First-principles data

Ba$_{2}$CuO$_{3}$ (Immm) (+1.5% (001) biaxial strain) was studied in DFT (r2SCAN), where its density of states within about 0.2 eV of the Fermi level equals 0.115 states/eV per atom, its energy relative to the unstrained cell equals 3.507 meV/atom and its mean in-plane stress, positive in tension equals 2.130 GPa.

Within DFT (PBEsol), NbCu$_{5}$ (Cmmm) is found to have a density of states within about 0.2 eV of the Fermi level of 0.399 states/eV per atom.